DFT (LDA) predicts that monoclinic Ta₃ZrSi₃Ge in Pm, no. 6 (remark: doubtful: it includes the strain energy of another functional's geometry) has a formation energy of -0.50 eV/atom.